cubic SnP | r2SCAN with the coupling to phonons | r2SCAN Sommerfeld coefficient 2.24 mJ/(mol K²)
Pt2CuB (Cmcm) | r2SCAN with the coupling to phonons | r2SCAN Sommerfeld coefficient 2.99 mJ/(mol K²)
CuCdSb (F-43m) | r2SCAN with the coupling to phonons | r2SCAN Sommerfeld coefficient 2.53 mJ/(mol K²)
LaCu3Al2 (Cmmm) | r2SCAN with the coupling to phonons | r2SCAN Sommerfeld coefficient 7.66 mJ/(mol K²)
ThBiSb (I4/mmm) | r2SCAN with the coupling to phonons | r2SCAN Sommerfeld coefficient 2.56 mJ/(mol K²)
ZrTc2 (Fd-3m) | r2SCAN with the coupling to phonons | r2SCAN Sommerfeld coefficient 21.89 mJ/(mol K²)
CaPtSi3 (I4mm) | r2SCAN with the coupling to phonons | r2SCAN Sommerfeld coefficient 4.88 mJ/(mol K²)
Mg2PtCu (Fm-3m) | r2SCAN with the coupling to phonons | r2SCAN Sommerfeld coefficient 3.71 mJ/(mol K²)
RaBaPt (R3m) | r2SCAN with the coupling to phonons | r2SCAN Sommerfeld coefficient 3.51 mJ/(mol K²)
YRh3H (Pm-3m) | r2SCAN with the coupling to phonons | r2SCAN Sommerfeld coefficient 11.57 mJ/(mol K²)
Li2RhIn (F-43m) | r2SCAN with the coupling to phonons | r2SCAN Sommerfeld coefficient 3.98 mJ/(mol K²)
TiTc2Si (Fm-3m) | r2SCAN with the coupling to phonons | r2SCAN Sommerfeld coefficient 15.05 mJ/(mol K²)
Ba2Sr2Sn3Si (Imm2) | r2SCAN with the coupling to phonons | r2SCAN Sommerfeld coefficient 6.58 mJ/(mol K²)
TlCu2Se2 (I4/mmm) | r2SCAN with the coupling to phonons | r2SCAN Sommerfeld coefficient 6.55 mJ/(mol K²)
CaPdGeSi2 (I4mm) | r2SCAN with the coupling to phonons | r2SCAN Sommerfeld coefficient 6.16 mJ/(mol K²)
Ti2Cu2SiP (P4mm) | r2SCAN with the coupling to phonons | r2SCAN Sommerfeld coefficient 9.22 mJ/(mol K²)